Simulation summary

crystal; symmetry; theory; result; experimental value
SnSe; I4mm; HSE06; calculated VBM–CBM gap 0.3 eV; SnSe (Pnma): band gap 0.9 eV (approximate)
In3MnY3Ge2; P-62m; r²SCAN; "stiffness coefficient c11 127 GPa; stiffness coefficient c12 46.7 GPa; stiffness coefficient c13 50.7 GPa; stiffness coefficient c33 135 GPa; stiffness coefficient c44 61.0 GPa"; -
NaLiSi2O5·2H2O; C2/c; r²SCAN; r2SCAN band gap without spin-orbit coupling 5.73 eV; -
Rb2AcF6; Immm; r²SCAN; actinium site moment 0.06 μ_B; -